| Formula | Functional | Principal component of the electric field gradient at the cesium site [×10²¹ V/m²] | Principal component of the electric field gradient at the calcium site [×10²¹ V/m²] | Principal component of the electric field gradient at the bromine site [×10²¹ V/m²] | Quadrupole asymmetry parameter for bromine | Modulus of the bromine nuclear quadrupole coupling e²Qq/h [MHz] | Frequency of the uppermost Br NQR line [MHz] |
|---|---|---|---|---|---|---|---|
| cubic perovskite cesium calcium tribromide | r²SCAN+rVV10 | 0.00 | 0.00 | 7.47 | 0.00 | 55.7 | 27.9 |